First-principles data

Co in fcc Cu (at the Σ3 (111)[1-10] coherent twin STGB), solute coverage of 1.51 nm⁻² | RPBE (remark: the same calculation in r2SCAN missed its lab check; the solute's site lies off the boundary plane) | impurity segregation energy at its preferred segregation site, relative to its preferred site in bulk copper (negative if bound): 0.01 eV